Crystal; Case; Theory; Remark; Harmonic frequency [cm-1]; Anharmonicity-corrected wavenumber (Morse model) [cm-1]; Harmonic wavenumber with deuterium substituted for hydrogen [cm-1]
amorphous SiO2 surface carrying 4.1 × 10¹⁴ OH/cm²; "band of the antisymmetric C-H stretch of CH3 bonded to N (the highest in wavenumber of 3 such; one mode per cell) at the reacting site before the step O-H* + (O)2Hf(NEtMe)2* → (O)3Hf(NEtMe)* + HNEtMe (earlier: Hf(NEtMe)4 binds at O-H and loses NEtMe as HNEtMe, then the grafted group loses NEtMe as HNEtMe to another O-H), slab model with a cell area of 1.5 nm²"; r²SCAN+rVV10; "such values missed their lab check in r2SCAN+rVV10; one small patch, and a learned potential made the glass"; 3111; 2975; 2301